1. monoclinic radium europium bismuth oxide (Ra2EuBiO6) (C2/m): HSE06 calculated band gap 3.30 eV
2. hexagonal yttrium rhodium tin silicide (Y3Rh9Sn3Si2) (P-62m), hole-type charge carriers: HSE06 with spin–orbit coupling Seebeck coefficient at 300 K (doping 1e+18 per cm³) -4 μV/K, Seebeck coefficient at 300 K (doping 1e+19 per cm³) -4 μV/K, Seebeck coefficient at 300 K (doping 1e+20 per cm³) -3 μV/K
3. C11H12N4S2 (P-1): r2SCAN+rVV10 shifted to the HSE06 gap Abbe number 6.2
4. triclinic V3TeBr4Cl3 (P1): r2SCAN+U+rVV10 electrons per atom (filled shells, V 3d) 3.5, band centre from the valence band top (filled shells, V 3d) -1.89 eV, electrons per atom (filled shells, Te 5s) 1.9, band centre from the valence band top (filled shells, Te 5s) -10.07 eV, electrons per atom (filled shells, Te 5p) 4.3, band centre from the valence band top (filled shells, Te 5p) -1.33 eV
5. Na5AuSb2 (R-3m): r2SCAN+rVV10 shifted to the HSE06 gap direct absorption at 589 nm 23 per μm
6. orthorhombic HgSrSiS4 (Ama2): r2SCAN+rVV10 field gradient Vzz (Hg) -27.2 ×10²¹ V/m², field gradient's asymmetry (Hg) 0.17
7. VNiPt (Pmmm): r2SCAN with spin–orbit coupling orbital moments (spins along c, Ni) 0.007 μB, orbital moments (spins along b, Ni) 0.005 μB
8. rhombohedral magnesium aluminum titanium oxide (MgAl2TiO6) (R3), Nb dopant on a Ti site: r2SCAN with HSE06 band edges (remark: further charges may be stable) transition level above valence band (+1/0) 4.44 eV, transition level below conduction band (+1/0) 0.80 eV